First-principles data

| Formula | System | Theory | Remark | Energy relative to the start at s = 2.45 Å [meV per 5-atom cell] | Energy relative to the start at s = 2.84 Å [meV per 5-atom cell] | Energy relative to the start at s = 3.25 Å [meV per 5-atom cell] | Energy relative to the start at s = 3.64 Å [meV per 5-atom cell] | Energy relative to the start at s = 4 Å [meV per 5-atom cell] | Energy relative to the start at s = 4.36 Å [meV per 5-atom cell] |
|---|---|---|---|---|---|---|---|---|---|
| an α-In2Se3-type monolayer of AlInSe3 (Se-Al-Se-In-Se from the bottom) | the polar form is the one with its fourfold metal below, uniform polarization reversal at fixed lattice, starting with the fourfold metal below and sixfold above, s is the path length over all atoms | r2SCAN+rVV10 | not checked against measurements | 212.5 | 255.7 | 255.9 | 246.1 | 224.7 | 203.2 |